We ran DFT-r2SCAN on MgHfSb2O8 (Cmmm) and found that its shear modulus is 103 GPa and its Young's modulus is 260 GPa.
We ran DFT-r2SCAN on Sc3O4 (Fd-3m, no. 227) and found that its contrast of the reflectance between polarisations at 633 nm is 0 points, its mean ε2 of the transitions between bands from 800 to 2500 nm is 4.5, its mean absorption of a small sphere in water from 700 to 1350 nm is 38.2 μm² per μm³ and its mean absorption of a small sphere in water from 400 to 700 nm is 4.9 μm² per μm³.
When L12 MgAg3 (Pm-3m, no. 221) is calculated with DFT-r2SCAN, the calculated band gap is 0.00 eV.
We ran a thermal average over PBEsol's bands (fitted to HSE06's) on InAlO3 (R3c, no. 161) (carriers: electrons) and found that its electrons' conductivity mass on HSE06's bands is 0.326 mₑ.